Computed values

Compound	Method	Intramolecular Si–H bond length of the adsorbed species [Å]
SiHN(CH₂CH(CH₃)(O))(CH₃)₂ adsorbed on the Ni(111) surface	rev-vdW-DF2	1.51